Simulation summary

According to MS0, CuAg₃Si₂S₂Se₄ in P1, no. 1 (remark: doubtful: it includes the strain energy of another functional's geometry) has an enthalpy of mixing ΔH_mix from the Cmc21 end members Cu₂SiSSe₂ and Ag₂SiSSe₂ of 7.638 meV/atom.

According to MS0, Cu₃AgSi₂S₂Se₄ in P1, no. 1 (remark: doubtful: it includes the strain energy of another functional's geometry) has an enthalpy of mixing ΔH_mix from the Cmc21 end members Cu₂SiSSe₂ and Ag₂SiSSe₂ of 8.016 meV/atom.